Simulation summary

r²SCAN+rVV10 predicts that N2H4 adsorbed on bare NiSi(010), in the setting Pnma, whose b is the shortest axis (coverage 0.89 per nm², reacted: split into 2 × NH2 (on Si), 1 N-N bond opened) (remark: not checked against measurements; the thin slab distorts; the surface is metastable, as it has a lower form; other products may be lower) has a reactive adsorption energy relative to the gas-phase molecule (negative = exothermic) of -4.29 eV. CCSD(T)//ωB97X-D3(BJ) predicts that the protonolysis reaction HfI4(g) + CH3OH(g) → Hf(CH3O)I3(g) + HI(g) (remark: the same calculation in ωB97M-V missed its lab check on transition metals' reaction enthalpies) has a H(products) − H(reactants) at 298 K of -23.2 kJ mol⁻¹. PBEsol (partly with r²SCAN force constants) + T-matrix and Boltzmann transport predicts that the point defect Fe_i in β-Si3N4 (charge +1, 3 unpaired electrons, no free-carrier scattering, 1e20 defects/cm³, averaged over directions) (remark: the same calculation in r2SCAN missed its lab check on dopants that give free carriers; the defect's scattering is probably a little low; leaves out scattering by the defect's spin or reorientation; this method makes the pure crystal's conductivity far too high) has a thermal resistivity increment ΔW (300 K) of 2.6 m K/kW. HSE06 on r²SCAN geometries predicts that an O atom (bonded to 2 In and 1 Zn; 3.32 Å from the defect) at interstitial H (charge -1; as a hydroxyl; nearest metals Zn at 2.3 Å, Ga at 2.4 Å, Zn at 2.7 Å, In at 2.8 Å and Ga at 2.8 Å) in amorphous In-Ga-Zn-O (In:Ga:Zn = 3:1:2) (remark: such values missed their lab check; a learned potential made the glass; it may ionize in a larger cell; metals trap two of the electrons, and in HSE06 such forms are almost never as stable as charge +1; includes a lasting rearrangement of the glass) has a ¹⁷O QCC (C_Q) of 5.55 MHz. r2SCAN meta-GGA gives Si-substituted Pbca ZrO2 (antipolar orthorhombic), Si/(all cations) = 6.25% (clamped to the polar phase's (111) plane at -2% biaxial strain, in its own lowest orientation, one quasi-random Zr30Si2O64 cell) (remark: not checked against measurements; the polar phase is strongly distorted) a total energy difference with respect to the Pca2_1 ferroelectric film of 9.3 meV per formula unit. r²SCAN+rVV10//rev-vdW-DF2 gives the dissociation of adsorbed CH2 into adsorbed CH and H on I-precovered Ir(111) (5.8 I atoms per nm²) (1.03 nm² cell) (remark: the same calculation in rev-vdW-DF2 missed its lab check on clean surfaces' barriers; an adsorbed state may be short-lived; the saddle is mainly another motion than the bond's breaking) an activation energy from the adsorbed reactant of 0.10 eV. ωB97M-V/SMD//B3LYP-D4 predicts that the aqueous cleavage of the Si-C bond of Si(OH)3-CH2SiH3 (a cluster model of SiC or SiCO) by OH⁻ with N(CH3)4⁺ (3 further explicit waters, etchant at 1 mol/L, its parts already together, associative path) (remark: this method missed its lab check) has a ΔG of the reactant complex vs. separated reactants (25 °C) of -15.2 kJ mol⁻¹, an activation free energy from the separated reactants to the first transition state (Si–O bond formation) at 25 °C of 44.8 kJ mol⁻¹, a ΔG of the adduct intermediate with respect to the separate reactants at 25 °C of 18.4 kJ mol⁻¹, a ΔG of TS2 vs. separated reactants (Si–C cleavage + H transfer, 25 °C) of 89.1 kJ mol⁻¹ and a free energy of the product complex with respect to the isolated reactants at 25 °C of -96.8 kJ mol⁻¹. scalar-relativistic LDA predicts that a pair of neutral Ne and Tl atoms in vacuum (lowest electronic state found, classical scattering by the repulsive part of the potential, by centre-of-mass energy) (remark: not checked against measurements) has an elastic momentum-transfer cross section Qm at 100 eV of 3.72 Å², an elastic momentum-transfer cross section Qm at 300 eV of 2.23 Å², an elastic momentum-transfer cross section Qm at 1000 eV of 1.14 Å² and an elastic momentum-transfer cross section Qm at 3000 eV of 0.564 Å². r2SCAN meta-GGA gives a Hf atom (bonded to 7 O at 2.06 to 2.34 Å; 5.5 Å into the amorphous HfO2 from the electrode's outer plane) in a stack of a-HfO2 with W(110) top and bottom electrodes (remark: one small model of the interface; the stack has a lower, rebuilt form) a Hf Bader charge (ground state) of 2.72 e. r2SCAN meta-GGA predicts that LaRh2Ge2 [I4/mmm] (r2SCAN structure) has a mean Fermi velocity vF of 5.47 ×10⁵ m/s. r²SCAN on r²SCAN+rVV10 geometries predicts that a freestanding (100)-oriented antipolar Pbca HfO2 thin film with a thickness of 6 cation layers (indexed on a 10.0 × 5.2 × 5.0 Å cell, with 2 × (O added as a peroxide) on each face per 26 Å² cell) (remark: not checked against measurements) has an E_surf (mean of both faces, relative to the crystal and free O2 at 0 K) of 2.29 J/m², a total energy referenced to the bulk monoclinic (P21/c) crystal and isolated O2 molecules at T = 0 K of 671.1 meV per cation, an E_rel of the parent crystal (reference: bulk monoclinic P21/c) of 44.1 meV per cation, a reaction energy per O added to the bare film as a peroxide from O2 (negative if favourable) of 0.148 eV and an unsigned vacuum potential jump ΔV_vac between opposite faces of 1.34 eV. HSE06 hybrid DFT predicts that oxygen interstitial (O_i) in a-In-Ga-Zn-O with In:Ga:Zn = 1:1:2 (at a site where it rests at charge 0 as a peroxide ion, with O bonded to Ga at 2.13 Å, Zn at 2.16 Å, In at 2.22 Å, and O bonded to Ga at 1.91 Å, Zn at 2.10 Å, Zn at 2.11 Å, Fermi level at the conduction band minimum, against ½O2) (remark: a learned potential made the glass; not checked against measurements, and a related check on crystals missed; one site in one model; includes a lasting rearrangement of the glass) has an E_form, charge state -2 of -0.56 eV.